DFT results

silanol-terminated SiO2(101) in the α-cristobalite structure, α_OH = 4.9 OH/nm² (single silanols only), reaction O-WF5* + AlMe3 → O-WMeF4* + AlMe2F (ligand swap with a co-reactant; following O-H* + WF6 → O-WF5* + HF; the grafted W is bonded to one O of the surface), A = 1.63 nm² per surface cell by rev-vdW-DF2//r²SCAN+rVV10 (remark: not checked against measurements) -> adsorption energy before reaction (negative if bound) -0.89 eV, reaction energy (from the separated reactants to the separated products) -0.35 eV, reaction energy (from the separated reactants to the adsorbed products, before desorption) -0.42 eV, desorption energy of the gaseous product 0.07 eV
solid La(C17H29)2(BH4) (C17H29 has SMILES CC(C)(C)c1cc(C(C)(C)C)[c-](C(C)(C)C)c1), molecular solid in C2/c, primitive cell of 2 formula units, assumed to pack like the corresponding dysprosium compound by rev-vdW-DF2 -> mean La-C bond length 2.833 Å, mean La-B bond length 2.848 Å, shortest intermolecular B-H contact 2.69 Å, shortest intermolecular H-H contact 2.07 Å, shortest intermolecular C-B contact 3.70 Å
rock salt ZnO with Na on 4.17% of the cation sites and Ga on 4.17% of the cation sites, stress-free, one quasi-random Zn44Na2Ga2O48 cell by LDA (remark: the same calculation in r2SCAN+rVV10 missed its lab check) -> energy relative to the wurtzite phase 179.2 meV per formula unit
non-crystalline In–Ga–Zn oxide with [In]:[Ga]:[Zn] = 1:1:2, O atom (bonded to 1 In, 1 Ga and 2 Zn; 3.94 Å from the defect) at interstitial H (charge -1; as a hydroxyl; nearest metals Zn at 2.5 Å, Zn at 2.6 Å, Ga at 2.7 Å, In at 2.9 Å and Zn at 3.0 Å) by r²SCAN (remark: such values missed their lab check; a learned potential made the glass; metals trap two of the electrons, and in HSE06 such forms are almost never as stable as charge +1; includes a lasting rearrangement of the glass) -> quadrupole coupling C_Q of ¹⁷O 3.14 MHz, field-gradient asymmetry η 0.57
reaction Ti(CH3)2Cp2* → Ti(CH3)Cp2* + CH3* on Si-terminated C54-TiSi2(111) precovered with 13.2 H per nm², in-plane cell area 1.82 nm² by r²SCAN+rVV10//rev-vdW-DF2 (remark: the same calculation in rev-vdW-DF2 missed its lab check on clean surfaces' barriers; the surface itself rearranges; the layer rearranges into a lower form than its reference; the layer has a lower arrangement that the search missed; counts from the reactant's rearranged layer; the top may be too high, as its layer is in a higher form than the reactant's; the search may have missed a lower arrangement of the layer; may include a further rebuilding of the surface; only an estimate, as no saddle converged) -> activation barrier from the adsorbed reactant 0.95 eV
RuCp2 adsorbed on bare β-Si3N4(0001), non-dissociative adsorption, θ = 0.67 nm⁻² by r²SCAN+rVV10 (remark: partly dissociated, with a bond stretched by over 18%; the surface is metastable, as it has a lower form) -> net Bader charge on the adsorbate 0.11 e, vacuum level shift on adsorption -1.40 eV
MgZn3Se4 (space group P-43m), interstitial Pd, an ordered alloy by r²SCAN with HSE06 band edges (remark: a lower state may be missing) -> lowest stable charge 0.00 e
ZB InP, N_P-P_In pair, charge 0, atom: In with 1 N at 2.12 Å and 3 P at 2.58 to 2.61 Å, 2.1 Å from the defect by PBEsol ΔSCF on r²SCAN geometries (remark: such values missed their lab check, which had only other elements; one k-point can split like atoms by about 0.3 eV) -> core-level In 3d binding-energy shift (relative to the perfect crystal) -0.28 eV
antiparallel bilayer of Bi2SeTe2 in AbCaB CbAcB stacking, sites labeled bottom to top, uppercase for anions and lowercase for cations by optB86b-vdW (remark: not checked against measurements) -> valence band maximum relative to the vacuum above -5.271 eV, conduction band minimum relative to the vacuum above -4.670 eV
[Cu(C2H4NO2)3]- (solvent: water), distorted square pyramidal, doublet, ligand bound by 3 amine N and 2 carboxyl O; ligand, in any protonation state: glycinate by ωB97M-V/SMD//B3LYP-D4 with no outer waters -> HOMO energy -9.188 eV, LUMO energy (may be a diffuse state) 0.032 eV, continuum solvation energy -422.9 kJ/mol, dipole moment (about the center of mass) 22.08 D
H-terminated Ge(100)-(2×1) with one H per dimer atom, reaction Ge-H* + Zr(NMe2)4 → Ge-Zr(NMe2)3* + HNMe2 (ligand exchange on a hydrogen-ended surface), A = 1.28 nm² per surface cell by r²SCAN+rVV10 -> length of the new Zr-Ge bond in the product 2.83 Å
a-ZrO2/a-Al2O3 stack, Zr atom (bonded to 6 O at 2.03 to 2.31 Å; 2.5 Å from the defect's centre; 4.1 Å into the amorphous ZrO2 from the interface) at an O vacancy (charge +1; spin moment 1 μB; 5.6 Å into the amorphous ZrO2 from the interface) in a stack by PBEsol ΔSCF on HSE06 geometries (remark: atoms' shifts narrowly missed their lab check; one small model of the interface; includes a wider rearrangement of the stack) -> initial-state part of the Zr 3d shift (relative to the same atom without the defect) -0.26 eV, final-state (screening) part of the Zr 3d shift (relative to the same atom without the defect) -0.63 eV